Computed values

monoclinic Pb5S2I6 (C2/m) | r²SCAN+rVV10 | bulk modulus divided by modulus of rigidity: 1.92 | longitudinal wave velocity: 2.36 km s⁻¹ | shear sound velocity: 1.31 km s⁻¹ | average sound velocity: 1.46 km s⁻¹ | θ_Debye: 132 K | minimum lattice contribution to the thermal conductivity: 0.26 W/(m K)